DFT results

tetragonal (P42/nmc) phase of Hf0.5Zr0.5O2 doped with Gd on 12.5% of cation sites, with 3.12% of the O sites vacant for charge compensation, clamped to the polar phase's (111) plane at +2% biaxial strain, in its own lowest orientation, one quasi-random Hf14Zr14Gd4O62 cell | HSE06 on r2SCAN+rVV10 geometries (remark: not checked against measurements; the polar phase is strongly distorted; the tetragonal cell is distorted, and is tetragonal only on average; 4f levels left out) | highest occupied electronic level measured from that of the polar Pca2_1 film, with energies lined up at the anions: -0.01 eV | conduction band minimum relative to that of the polar Pca21 film (aligned at the anions): 0.35 eV
2H-MoTe2 (P63/mmc) with Os on 4.17% of the Mo sites (5.4×10²⁰ cm⁻³), bulk layered crystal, periodic array of neutral dopants, at the undoped r2SCAN+rVV10 lattice, site symmetry mm2, no spin-orbit coupling | r2SCAN on r2SCAN+rVV10 geometries (remark: not checked against measurements; other states lie between the host-like edges) | calculated doped-minus-undoped band gap difference using the host-like band edges: 0.052 eV
monoclinic Ga2O3, Co dopant on a Ga site, on the Ga site with 6 O neighbours at a mean 2.00 Å, net spin 2 μB at charge 0 and 3 μB at charge -1, in a metastable form at charge 0 | DFT (r2SCAN) (remark: a lower electronic state was found; the host also self-traps holes; such barriers missed their lab check, and real ones can be far lower) | Eb (Marcus), hole capture, q = -1: 0.16 eV
amorphous oxide of In and Ga in the atomic ratio 1:2, Ga atom (neighbours O at 1.81, 1.86 and 1.89 Å; nearest metal Ga at 3.00 Å; 1.82 Å from the defect) with the most spin in its sphere at an O vacancy with one H 2.5 Å away (charge 0; as H on metal; the missing O was bonded to 1 In and 3 Ga; the metals nearest to the vacant site are Ga at 1.8 Å, Ga at 2.0 Å, Ga at 2.3 Å, In at 2.6 Å and Ga at 3.2 Å) | DFT (r2SCAN) (remark: not checked against measurements; a learned potential made the glass; this method's Ga and In couplings were 30 to 70% too small in two measured radicals; the isotropic part lacks core polarization; this form is never the stable one in HSE06) | isotropic hyperfine coupling a_iso of gallium-69: 2089 MHz | smallest-magnitude principal value of the ⁶⁹Ga hyperfine tensor: 2017 MHz | intermediate-magnitude principal value of the ⁶⁹Ga hyperfine tensor: 2018 MHz | largest-magnitude principal value of the ⁶⁹Ga hyperfine tensor: 2231 MHz